When a two-dimensional structure of InSb2Se (bilayer, one layer rotated by 180°, Sb directly above Se) is calculated with HSE03 (remark: doubtful), the work function φ is 5.3 eV.